DFT results

The Znᵢ defect in β-silicon carbide (charge +2) was studied in PBEsol (partly with r2SCAN force constants) + T-matrix (remark: not checked against measurements; the defect's scattering is probably a little low; a charged defect's resonance can depend on the cell's size), where its frequency of the lowest phonon-scattering resonance, sharp or broad, determined from scattering phase shifts equals 5.2 THz.